DFT results

According to MACE-MPA-0 (machine-learned potential), the cadmium lead selenide CdPbSe₂ (space group P4̄m2) has a heat of formation of -0.49 eV/atom. At the DFT-r2SCAN level, Ir₃NiGe₂Si₂ (space group Pm) (remark: doubtful: it includes the strain energy of another functional's geometry) shows a heat of formation of -0.52 eV/atom. According to DFT-PBEsol, the indium gallium aluminum antimonide In₃GaAlSb₅ (space group R3m) has a heat of formation of -0.07 eV/atom. At the DFT-PBE level, TiAs (titanium monoarsenide) (space group F4̄3m) shows a heat of formation of -0.28 eV/atom. When TiAs (P63/mmc) is measured, the formation enthalpy is -35.8 kcal/mol (298 K).